Calculated properties

low-density amorphous InGaZnO4 (5.53 g/cm³), O atom (neighbours Zn at 1.87 Å (which has 4 O), Zn at 1.89 Å (4 O), In at 2.12 Å (5 O); 2.62 Å from the defect) at interstitial H (charge 0; as H on metal; nearest metals Zn at 1.7 Å, In at 2.4 Å, Zn at 2.7 Å, Zn at 3.0 Å and Zn at 3.8 Å) by LAK on r2SCAN geometries (remark: a learned potential made the glass; the structure isn't a minimum in HSE06; this form is never the stable one in HSE06) → s-orbital spin population in the atom's PAW sphere 0.004 electrons, p-orbital spin population in the atom's PAW sphere 0.132 electrons
(3 NH2 + 1 NH3) per 4 top Al atoms on AlN(0001), butanethiol adsorbed, 1.00 nm² periodic slab, gas held at 10 Pa by transition-state theory on rev-vdW-DF2//r2SCAN+rVV10 (remark: not checked against measurements; the polar slab has an unscreened field) → log10(equilibrium coverage) of the molecularly adsorbed species at 250 °C, as a fraction of sites and with reactions neglected -9.1
[Ba(OH)2(H2O)5](aq), distorted capped trigonal prismatic, singlet by B3LYP-D4/C-PCM with no outer waters → shortest barium–hydroxide bond length 2.612 Å, max. barium–hydroxide bond length r(Ba–OH) 2.726 Å, shortest Ba–OH2 bond length 2.786 Å, longest Ba–O(H2O) bond 2.962 Å
alpha-Al2O3 (space group R-3c), C on Al's site next to N on O's site, charge -1, spin 1/2, about C1 symmetry, nucleus: Al with 6 O at 1.75 to 2.13 Å, 3.12 Å from the atom with the most spin by PBEsol on HSE06 geometries (remark: this charge is never the stable one; the sign means little, as η is near 1) → ²⁷Al quadrupolar coupling constant -7.77 MHz